{"formula": "orthorhombic La2ScTe", "sg": "Cmme, orthorhombic", "case": "in the La2BiTe lattice", "xc": "r2SCAN", "mean distance to the nearest neighbour [Å]": 3.163, "mean distance from the Sc site to its 6 nearest neighbours [Å]": 3.352}
{"formula": "trigonal Fe3Al2Si", "sg": "P-3m1, trigonal", "case": "(0001) biaxial strain, ε∥ = +2%, ε⊥ = 0", "xc": "PBEsol", "mean distance to the nearest neighbour [Å]": 2.416, "shortest distance from Si to its first shell of neighbours [Å]": 2.428, "longest distance from Si to its first shell of neighbours [Å]": 2.445}
{"formula": "monoclinic Sr2Mo3O8", "sg": "C2/m, monoclinic", "case": "in the Sr2Ti3O8 lattice", "xc": "r2SCAN", "mean distance to the nearest neighbour [Å]": 2.037, "mean distance from the Mo site to its 6 nearest neighbours [Å]": 2.055}
{"formula": "orthorhombic SrMoO3", "sg": "Imma, orthorhombic", "case": "strained +4.5% in shear between [100] and [001]", "xc": "r2SCAN", "mean distance to the nearest neighbour [Å]": 2.122, "shortest distance from O to its first shell of neighbours [Å]": 1.950, "longest distance from O to its first shell of neighbours [Å]": 2.030}
{"formula": "MnMoAs2", "sg": "Pmn21", "case": "spins 90° spiral", "xc": "PBEsol", "mean distance to the nearest neighbour [Å]": 2.452}
{"formula": "hexagonal TiSe2", "sg": "P6_3mc, hexagonal", "case": "(0001) biaxial strain, ε∥ = -3%, ε⊥ = 0", "xc": "r2SCAN+D3(BJ)", "mean distance to the nearest neighbour [Å]": 2.522, "shortest distance from Se to its first shell of neighbours [Å]": 2.520, "longest distance from Se to its first shell of neighbours [Å]": 2.526}
{"formula": "rhombohedral PuAl3", "sg": "R-3m, rhombohedral", "case": "ε = +3.6% along [11-20], all other strain components zero", "xc": "PBEsol", "remark": "not the ground state", "mean distance to the nearest neighbour [Å]": 2.899, "shortest distance from Pu to its first shell of neighbours [Å]": 2.981, "longest distance from Pu to its first shell of neighbours [Å]": 3.138}
{"formula": "TaW3Se8", "sg": "Pmm2", "case": "+1.6% biaxial strain in the (010) plane, other dimensions held", "xc": "r2SCAN+D3(BJ)", "mean distance to the nearest neighbour [Å]": 2.550, "shortest distance from W to its first shell of neighbours [Å]": 2.544, "longest distance from W to its first shell of neighbours [Å]": 2.551}
{"formula": "tetragonal In2CrO6", "sg": "I-42m, tetragonal", "case": "in the In2MoO6 lattice", "xc": "r2SCAN", "mean distance to the nearest neighbour [Å]": 1.912, "mean distance from the Cr site to its 4 nearest neighbours [Å]": 1.664}
{"formula": "orthorhombic HfSTe", "sg": "Aem2, orthorhombic", "case": "strained +2.25% in shear between [001] and [010]", "xc": "r2SCAN+D3(BJ)", "mean distance to the nearest neighbour [Å]": 2.643, "shortest distance from Hf to its first shell of neighbours [Å]": 2.530, "longest distance from Hf to its first shell of neighbours [Å]": 2.545}
{"formula": "tetragonal Zr2HgGa", "sg": "P4/mmm, tetragonal", "case": "in the Zr2HgAl lattice", "xc": "r2SCAN", "mean distance to the nearest neighbour [Å]": 2.963, "mean distance from the Ga site to its 12 nearest neighbours [Å]": 2.973}
{"formula": "TaAlGe", "sg": "Cmcm", "case": "on the lattice of HfAlGe", "xc": "r2SCAN", "mean distance to the nearest neighbour [Å]": 2.729, "mean distance from the Ta site to its 12 nearest neighbours [Å]": 2.973}